Computed values

- tetragonal BaC2 (space group I4/mmm): AM05 computed smallest direct gap 2.227 eV